Computed values

- orthorhombic CdHg$_2$STe$_2$ (Cmc2$_1$, #36): PET-OMat-S (machine-learned potential) (remark: without LO-TO splitting) maximum zone-center phonon frequency (no LO-TO splitting) 245 cm⁻¹
- orthorhombic La$_2$ScIr$_4$Ga$_3$ (C222, #21): DFT-r2SCAN mean density of states in a window of roughly ±0.4 eV centred on E$_F$ 0.526 states/eV per atom
- (11$\bar{2}$0)-oriented rhombohedral Ni$_3$Fe surface (R$\bar{3}$m, #166), 3.7 Å film: HSE12s (remark: doubtful: the run may have ended in a false, metastable or unconverged electronic or spin state) vacuum work function 4.00 eV
- hexagonal Zr$_6$FeGa$_2$ (P$\bar{6}$2m, #189), Pb$_{Ga}$, 1 in 6: DFT-r2SCAN ΔE$_{sub}$ 0.48 eV
- monoclinic Mg$_5$NbO$_6$ (C2/m, #12): SevenNet-0 (machine-learned potential) enthalpy of formation -2.36 eV/atom
- RhNi4Cu15 (P4/mmm): r²SCAN+rVV10 (remark: doubtful: it includes the strain energy of another functional's geometry) enthalpy of formation 0.04 eV/atom
- monoclinic ordered Hf$_{0.8}$Zr$_{0.2}$S$_{0.8}$Se$_{1.2}$ (Cm, #8): HSE06+D3(BJ) (remark: doubtful) average electron effective mass 0.63 m_0
- orthorhombic Pd$_4$Ni$_2$Pt$_3$ (Fmm2, #42): DFT-r2SCAN (remark: doubtful) volume per atom 14.2 Å³/atom